Computed values

Q: What does a collision-limit estimate on PBE0-D3(BJ) give for the gas-phase reaction In(OtBu)3 → In(OtBu)2 + OtBu (remark: not checked against measurements)?
A: The log10(k∞,max/s⁻¹) at 200 °C is -10.8, the log10(k∞,max/s⁻¹) at 300 °C is -5.2 and the log10(k∞,max/s⁻¹) at 400 °C is -1.3.

Q: What does a collision-limit estimate on r2SCAN-D4//PBE0-D3(BJ) give for the gas-phase reaction Lu(NH2)3 → Lu(NH2)2 + NH2 (remark: not checked against measurements)?
A: The log10(k∞,max/s⁻¹) at 200 °C is -23.9, the log10(k∞,max/s⁻¹) at 300 °C is -16.5 and the log10(k∞,max/s⁻¹) at 400 °C is -11.3.

Q: What does a collision-limit estimate on ωB97M-V//PBE0-D3(BJ) give for the gas-phase reaction TeHPh → TeH + Ph (remark: not checked against measurements; spin-orbit coupling is treated only roughly)?
A: The log10(k∞,max/s⁻¹) at 200 °C is -11.4, the log10(k∞,max/s⁻¹) at 300 °C is -6.4 and the log10(k∞,max/s⁻¹) at 400 °C is -2.9.

Q: What does a collision-limit estimate on PBE0-D3(BJ) give for the gas-phase reaction ZnMe(SiH3) → ZnMe + SiH3 (remark: not checked against measurements)?
A: The log10(k∞,max/s⁻¹) at 200 °C is -13.5, the log10(k∞,max/s⁻¹) at 300 °C is -8.1 and the log10(k∞,max/s⁻¹) at 400 °C is -4.3.